DFT results

α-copper(II) orthovanadate (P-1), temperature: 300; DFT-HSE06; Γ$_{4ph}$/Γ$_{total}$ of heat-carrying modes (300 K, BTE, HSE06) 10.0 %; cutoff MFP giving half of the total lattice thermal conductivity at 300 K by the BTE with the HSE06 hybrid functional 25.5 nm